{"formula": "AlInGa4P4As2(010) surface", "sg": "Cm", "case": "17.8 Å thick film", "xc": "DFT-PBEsol", "average nearest-neighbour interatomic distance [Å]": 2.379, "film thickness t from the outermost nuclear positions [Å]": 16.59, "shortest nearest-neighbor distance [Å]": 2.332}
{"formula": "ordered Hf0.5Ti0.5(010) surface", "sg": "Cm", "case": "6.1 Å thick film", "xc": "DFT-PBEsol", "average nearest-neighbour interatomic distance [Å]": 2.814, "film thickness t from the outermost nuclear positions [Å]": 4.465, "shortest nearest-neighbor distance [Å]": 2.754}
{"formula": "Na2Au(100) surface", "sg": "I4/mcm", "case": "14.8 Å thick film", "xc": "DFT-PBE", "average nearest-neighbour interatomic distance [Å]": 2.960, "film thickness t from the outermost nuclear positions [Å]": 13.90, "shortest nearest-neighbor distance [Å]": 2.842}
{"formula": "ordered Hf0.5Zr0.5N(110) surface", "sg": "P4/mmm", "case": "9.1 Å thick film", "xc": "DFT-PBE", "average nearest-neighbour interatomic distance [Å]": 2.217, "film thickness t from the outermost nuclear positions [Å]": 7.014, "shortest nearest-neighbor distance [Å]": 2.135}
{"formula": "aluminium tantalate (AlTaO4)", "sg": "Pbcn", "case": "(010)-oriented surface, 11.3 Å thick film", "xc": "DFT-PBEsol", "average nearest-neighbour interatomic distance [Å]": 1.837, "film thickness t from the outermost nuclear positions [Å]": 10.06, "shortest nearest-neighbor distance [Å]": 1.771}
{"formula": "iron monosilicide (FeSi)", "sg": "P6_3/mmc", "case": "(10-10)-oriented surface, 7.2 Å thick film", "xc": "DFT-PBE", "average nearest-neighbour interatomic distance [Å]": 2.334, "film thickness t from the outermost nuclear positions [Å]": 6.265, "shortest nearest-neighbor distance [Å]": 2.328}
{"formula": "B3AlN4(11-20) surface", "sg": "P3m1", "case": "4.0 Å thick film", "xc": "DFT-PBEsol", "average nearest-neighbour interatomic distance [Å]": 1.523, "film thickness t from the outermost nuclear positions [Å]": 3.158, "shortest nearest-neighbor distance [Å]": 1.423}
{"formula": "copper(II) oxide (CuO)", "sg": "P4_2/mmc", "case": "(101)-oriented surface, 7.7 Å thick film", "xc": "DFT-PBE", "average nearest-neighbour interatomic distance [Å]": 1.880, "film thickness t from the outermost nuclear positions [Å]": 6.207, "shortest nearest-neighbor distance [Å]": 1.843}